crystal; space group; system; method; remark; result
SrCa3MgIn3; R3m, rhombohedral; R3m-type order, 25% pairs of dissimilar atoms; r2SCAN; -; volume 30 A^3/atom
Ta7Pt; I4/mmm, tetragonal; -; PBEsol; -; density of states N(E) averaged over approximately EF ± 0.2 eV 0.686 states/eV per atom
SnHgZn2S4; I-42m, tetragonal; -; TASK; doubtful; average electron effective mass 0.72 m₀
BiPTe2S4; P1, triclinic; at 2 gigapascals; PBEsol; doubtful: the cells may differ in a second way, such as a distortion that only some of them made, so their differences needn't come from the stated change; hole effective mass (harmonic mean over directions) 0.434 m₀